First-principles data

r2SCAN meta-GGA gives the (101) face of AlInRh4Sc2 [P4/mmm] (Rh-terminated, with InAl beneath) an E_vac − E_F of 4.66 eV.
r²SCAN with HSE06 band edges predicts that Ca vacancy in pseudowollastonite (CaSiO3) [C2/c] (site 4a at 0 0 0, in the growth that favours it most) (remark: further charges may be stable) has a formation energy with the Fermi level at midgap of 1.65 eV.
r²SCAN+rVV10 with HSE06 band edges predicts that selenium on the zinc site in SnZn2Se4 [I-4] (multiplicity 2, Wyckoff letter c, fractional position 0, 0.5, 0.25) has a 0–0 transition energy for electron capture starting from charge state +1 of 1.14 eV, a lattice reorganization energy λ (e⁻ capture, initial q = +1) of 0.36 eV, a mean phonon energy E_ph for capture of an electron by the +1 charge state of 23 meV, a classical activation energy for non-radiative electron capture by a centre of charge +1 of 0.42 eV, a PL peak position for radiative electron capture by the +1 charge state of 0.78 eV and a PL band width W(300 K) for electron capture by the +1 state of 0.33 eV.
r²SCAN+rVV10 with HSE06 band edges predicts that As on Ga's site in Ga2SbAs [I-42d] has a 0–0 transition energy for electron capture starting from charge state +1 of 0.59 eV, a lattice reorganization energy λ (e⁻ capture, initial q = +1) of 0.14 eV, a mean phonon energy E_ph for capture of an electron by the +1 charge state of 20 meV, a lower bound on the electron–phonon coupling strength (Huang–Rhys S) for electron capture at defect charge +1 of 6.7, a classical activation energy for non-radiative electron capture by a centre of charge +1 of 0.38 eV and a PL peak position for radiative electron capture by the +1 charge state of 0.45 eV.